Calculated properties

1. MgPb2S2Se (P3m1), (11-20) facet, 4.1 Å thin film: r2SCAN+rVV10 (remark: doubtful: it includes the strain energy of another functional's geometry) specific surface energy 0.33 J/m^2
2. Ta-Mo-Ga compound Ta2MoGa (P4/mmm), (110) facet, 9.4 Å thin film: r²SCAN specific surface energy 2.14 J/m^2
3. cubic CaZrF6 (Fm-3m), (001) surface, 8.5 Å film: N12 (remark: doubtful: it includes the strain energy of another functional's geometry) specific surface energy 0.26 J/m^2
4. SSc3Se2 (Immm), (100) facet, 7.5 Å thin film: HSE (remark: doubtful: it includes the strain energy of another functional's geometry) specific surface energy 0.92 J/m^2
5. BaO3Si (P2_12_12_1), (001) facet, 18.7 Å thin film: GGA-PBEsol specific surface energy 0.43 J/m^2
6. Mg-Hf-In compound MgHf2In3 (Cmmm), (100) facet, 4.2 Å thin film: r²SCAN specific surface energy 1.49 J/m^2
7. Mg-La-Pd compound Mg3La2Pd2 (C2/m), (100) facet, 9.6 Å thin film: mBEEF (remark: doubtful: it includes the strain energy of another functional's geometry) specific surface energy 0.96 J/m^2
8. Ta-Nb-W compound Ta2NbW5 (I4/mmm), (100) facet, 9.0 Å thin film: GGA-PBEsol specific surface energy 3.24 J/m^2
9. ordered Cs0.2Rb0.8I (R-3m), (11-20) facet, 5.2 Å thin film: SG4 (remark: doubtful: it includes the strain energy of another functional's geometry) specific surface energy 0.12 J/m^2
10. Ta-Nb compound Ta11Nb (Cmmm), (010) facet, 7.0 Å thin film: GGA-PBEsol specific surface energy 2.64 J/m^2
11. Rh-Cu-Al compound RhCu5Al6 (Cmmm), (010) facet, 6.3 Å thin film: GGA-PBEsol specific surface energy 1.28 J/m^2
12. LiCo6Ge6 (lithium cobalt germanide) (P6/mmm), (10-11) facet, 7.5 Å thin film: SOGGA (remark: doubtful: it includes the strain energy of another functional's geometry) specific surface energy 2.00 J/m^2
13. Nb2Ni2GeSi (Pmc21), (010) surface, 14.2 Å film: GGA-PBEsol specific surface energy 2.59 J/m^2
14. Hf-Pd-In compound HfPd2In (P4/mmm), (110) facet, 4.7 Å thin film: HSE (remark: doubtful: it includes the strain energy of another functional's geometry) specific surface energy 1.19 J/m^2
15. Ca-Au compound Ca5Au2 (C2/c), (001) facet, 11.4 Å thin film: HSE12s (remark: doubtful: it includes the strain energy of another functional's geometry) specific surface energy 0.61 J/m^2
16. ScCo4Sn2Ge4 (scandium cobalt tin germanide) (I-42m), (001) facet, 8.3 Å thin film: GGA-PBEsol specific surface energy 1.48 J/m^2
17. CdN2Si (Pna2_1), (010) facet, 16.7 Å thin film: SCAN+rVV10 (remark: doubtful: it includes the strain energy of another functional's geometry) specific surface energy 2.11 J/m^2
18. YCoRuGe2 (yttrium cobalt ruthenium germanide) (I-4m2), (100) facet, 4.0 Å thin film: MACE-MPA-0 (machine-learned potential) specific surface energy 1.51 J/m^2
19. Sc-Zr-Ni compound ScZr2Ni2 (P4/mbm), (100) facet, 10.9 Å thin film: r²SCAN specific surface energy 1.76 J/m^2
20. LiSn3BiTe5 (lithium tin bismuth telluride) (R3m), (11-20) facet, 6.6 Å thin film: GGA-PBEsol specific surface energy 0.45 J/m^2
21. AgInZrTe3 (silver indium zirconium telluride) (P2_1/m), (010) facet, 4.1 Å thin film: DFT-LDA (remark: doubtful: it includes the strain energy of another functional's geometry) specific surface energy 0.41 J/m^2
22. LaAuZnAs2 (P3m1), (11-20) surface, 4.3 Å film: HSE (remark: doubtful: it includes the strain energy of another functional's geometry) specific surface energy 0.57 J/m^2
23. CuGaO3SSr2 (P4/nmm), (100) facet, 5.8 Å thin film: HSE12 (remark: doubtful: it includes the strain energy of another functional's geometry) specific surface energy 0.98 J/m^2
24. Sr-La-In compound SrLa5In4 (P4/mmm), (110) facet, 11.0 Å thin film: r²SCAN specific surface energy 0.71 J/m^2
25. Mg-Sn compound Mg4Sn3 (Immm), (110) facet, 7.9 Å thin film: r2SCAN+D3(BJ) (remark: doubtful: it includes the strain energy of another functional's geometry) specific surface energy 0.62 J/m^2
26. Sr-Ag-Zn compound Sr2AgZn (Amm2), (010) facet, 4.5 Å thin film: PET-OMAD-S (machine-learned potential) specific surface energy 0.47 J/m^2
27. HfPd4Zn5 (P4/mmm), (110) surface, 8.7 Å film: r²SCAN specific surface energy 1.42 J/m^2
28. Mg-Ag-Zn compound Mg3Ag3Zn2 (Immm), (100) facet, 8.3 Å thin film: HSE (remark: doubtful: it includes the strain energy of another functional's geometry) specific surface energy 0.98 J/m^2
29. MoCoNi2 (Cmcm), (001) surface, 6.2 Å film: EAM (force field) specific surface energy 1.73 J/m^2
30. ordered Sn0.4Si0.2Ge0.4 (C2/m), (010) facet, 7.6 Å thin film: WC (remark: doubtful: it includes the strain energy of another functional's geometry) specific surface energy 0.66 J/m^2
31. Sc-Pd-Cu compound Sc3Pd2Cu (P-3m1), (10-10) facet, 8.0 Å thin film: MACE-MPA-0 (machine-learned potential) specific surface energy 1.23 J/m^2
32. Ca-Ag-Ga compound Ca6AgGa5 (Cmmm), (010) facet, 15.3 Å thin film: HSEsol (remark: doubtful: it includes the strain energy of another functional's geometry) specific surface energy 0.77 J/m^2